Simulation summary

Within r²SCAN, a (101) slab of Sc5ZrIn4 (P4/mmm, tetragonal) (9.7 Å film) is found to have a density of states within about 0.2 eV of the Fermi energy of 0.947 states/eV per atom. Within HISS, a freestanding sheet of In2Ga4Te5Se (Cm, monoclinic) (2 layers) is found to have an electron band mass of 0.26 m₀.